| crystal | system | theory | result |
|---|---|---|---|
| the gas-phase protolysis SnCl4 + (CH3)3CNH2 → Sn((CH3)3CNH)Cl3 + HCl | - | ωB97X-D3(BJ) | Sn-N distance (new bond in the first product) 1.98 Å; Sn-N Mayer bond order (new bond in the first product) 1.02; Hirshfeld charge on the Sn in the first product 0.57 e; H-Cl distance (new bond in the second product) 1.28 Å; H-Cl Mayer bond order (new bond in the second product) 0.99 |
| gas-phase protolysis Sn(N(CH3)2)4 + HCl → Sn(N(CH3)2)3Cl + HN(CH3)2 | - | ωB97X-D3(BJ) | Sn-N distance (reacting bond in the first reactant) 2.01 Å; Sn-N Mayer bond order (reacting bond in the first reactant) 0.87; Hirshfeld charge on the Sn in the first reactant 0.66 e; H-Cl distance (reacting bond in the second reactant) 1.28 Å; H-Cl Mayer bond order (reacting bond in the second reactant) 0.99 |
| reaction Sn(N(CH3)2)4(g) + SiH4(g) → Sn(N(CH3)2)3(SiH3)(g) + HN(CH3)2(g) | - | ωB97X-D3(BJ) | Sn-N distance (reacting bond in the first reactant) 2.01 Å; Sn-N Mayer bond order (reacting bond in the first reactant) 0.87; Hirshfeld charge on the Sn in the first reactant 0.66 e; H-Si distance (reacting bond in the second reactant) 1.48 Å; H-Si Mayer bond order (reacting bond in the second reactant) 0.96 |
| second transition state in the aqueous cleavage of the Sn-N bond of SnF3-NHSn(OH)3 (a cluster model of the oxidised surface of a nitride of Sn) by H2O2 (keeping its O-O bond) | 3 further explicit waters, etchant at 1 mol/L, a path on which the metal first binds the new group; at this point: H transfer | B3LYP-D4/C-PCM | Sn-N distance (bond to the leaving group) 2.214 Å; magnitude of the imaginary frequency 341 cm-1 |
| oxidised Sn nitride surface cluster SnF3-NHSn(OH)3, first transition state of aqueous Sn-N bond cleavage by HCl | 3 further explicit waters, etchant at 1 mol/L, its parts already together, a path on which the metal first binds the new group; at this point: Sn-Cl forms | B3LYP-D4/C-PCM | Sn-N distance (bond to the leaving group) 2.159 Å; magnitude of the imaginary frequency 58 cm-1; Sn-Cl distance (forming bond) 3.406 Å; angle between the forming bond and the bond to the leaving group 69 degrees |